First-principles data

Within r2SCAN, AgAl₃As₂Se₂ in P4̄m2 (at 300 K) is found to have a median mean free path Λ of thermal energy carriers of 13 nm, a v_median of heat-carrying phonons of 1.9 km s⁻¹ and a median phonon lifetime (heat-carrying modes) of 6.6 ps.
Within r²SCAN+U, Ba₃CoRu₂O₉ (barium cobalt ruthenium oxide) in P3̄m1 (at 300 K) is found to have a median mean free path Λ of thermal energy carriers of 37 nm, a v_median of heat-carrying phonons of 3.0 km s⁻¹ and a median phonon lifetime (heat-carrying modes) of 11 ps.
Within r2SCAN, RuTeSe in P2₁3 (at 600 K) is found to have a median mean free path Λ of thermal energy carriers of 31 nm, a v_median of heat-carrying phonons of 2.8 km s⁻¹ and a median phonon lifetime (heat-carrying modes) of 11 ps.
Within r2SCAN, La3MnAlS7 in P63 (at 300 K) is found to have a median mean free path Λ of thermal energy carriers of 57 nm, a v_median of heat-carrying phonons of 2.5 km s⁻¹ and a median phonon lifetime (heat-carrying modes) of 15 ps.
Within r²SCAN+rVV10, TbH₂Br in R3̄m (at 300 K) is found to have a median mean free path Λ of thermal energy carriers of 34 nm, a v_median of heat-carrying phonons of 2.3 km s⁻¹ and a median phonon lifetime (heat-carrying modes) of 14 ps.
potassium tetrasilicate in P6₃/m (at 300 K) was studied in r2SCAN, where its median mean free path Λ of thermal energy carriers equals 12 nm, its v_median of heat-carrying phonons equals 3.6 km s⁻¹ and its median phonon lifetime (heat-carrying modes) equals 4.1 ps.
scheelite erbium orthovanadate (at 600 K) was studied in r2SCAN, where its median mean free path Λ of thermal energy carriers equals 14 nm, its v_median of heat-carrying phonons equals 2.9 km s⁻¹ and its median phonon lifetime (heat-carrying modes) equals 4.0 ps.
Within r²SCAN+U, Ca3Mn2O7 in Cmc21 (at 600 K) is found to have a median mean free path Λ of thermal energy carriers of 16 nm, a v_median of heat-carrying phonons of 4.3 km s⁻¹ and a median phonon lifetime (heat-carrying modes) of 3.6 ps.
BaSrCu₂O₄ (barium strontium copper oxide) in Amm2 (at 600 K) was studied in r2SCAN, where its median mean free path Λ of thermal energy carriers equals 7.0 nm, its v_median of heat-carrying phonons equals 2.6 km s⁻¹ and its median phonon lifetime (heat-carrying modes) equals 2.8 ps.
Within r2SCAN, RbPdAlF₆ (rubidium palladium aluminum fluoride) in Pnma (at 300 K) is found to have a median mean free path Λ of thermal energy carriers of 1.1 nm, a v_median of heat-carrying phonons of 1.7 km s⁻¹ and a median phonon lifetime (heat-carrying modes) of 0.62 ps.
Within r2SCAN, CaBi₂PdO₆ (calcium bismuth palladium oxide) in R3 (at 300 K) is found to have a median mean free path Λ of thermal energy carriers of 14 nm, a v_median of heat-carrying phonons of 2.1 km s⁻¹ and a median phonon lifetime (heat-carrying modes) of 6.0 ps.
Within r2SCAN, CaZn₂N₂ (calcium zinc nitride) in P3̄m1 (at 300 K) is found to have a median mean free path Λ of thermal energy carriers of 46 nm, a v_median of heat-carrying phonons of 3.7 km s⁻¹ and a median phonon lifetime (heat-carrying modes) of 9.7 ps.